Computed values

Crystal	Symmetry	Functional	Remark	Ba3SrO4–Pb3SrO4 mixing energy (Cmmm endmembers as reference) [meV atom⁻¹]
Ba2PbSrO4	Cmmm	DFT (r2SCAN)	doubtful: the cell and its end members may not have kept one structure	-2.001